Simulation summary

DFT (PBEsol) run on α-cristobalite SiO2(101) with 4.9 single silanols per nm², band of the bend of OH bonded to Hf and Si (the lower in wavenumber of 2 such; one mode per cell) at the reacting site after the step Ta-O-H* + HfCl4 → Ta-O-HfCl3* + HCl (earlier: TaCl5 binds at O-H and loses Cl as HCl, then H2O replaces the grafted group's Cl with OH, releasing HCl (four times)), 1.6 nm² cell (remark: such values missed their lab check in r2SCAN+rVV10; the product may have lower forms; less sure, as it couples to atoms that were held) finished: harmonic wavenumber = 577 cm-1